Simulation summary

* α-quartz SiO2(0001) with 9.7 geminal silanols per nm², etch step (*O)2SiF2 + SF4(g) → (*O)SiF3 + *OSF3 (SF4 breaking the Si-O back bond), 1.44 nm² cell: rev-vdW-DF2//r2SCAN+rVV10 (remark: r2SCAN+rVV10 missed its lab check on barriers) activation barrier (from the adsorbed state) 2.35 eV, transition-state energy (relative to the separated reactants) 1.82 eV, reverse barrier 0.26 eV
* H-terminated Si(001)-(2×1), reaction Si3H8(g) + H* → SiH3* + Si2H6(g) (exchange with a surface group; the molecule's Si atom gives one of its own H atoms to the leaving group, and takes the surface's) at a surface Si atom, A = 2.36 nm² per surface cell: HSE06-D3(BJ)//r2SCAN+rVV10 (remark: not checked against measurements) activation barrier (from the adsorbed state) 1.84 eV, transition-state energy (relative to the separated reactants) 1.18 eV, reverse barrier (from the adsorbed products) 1.89 eV, overall barrier (largest rise from any state to a later one, desorption included) 1.84 eV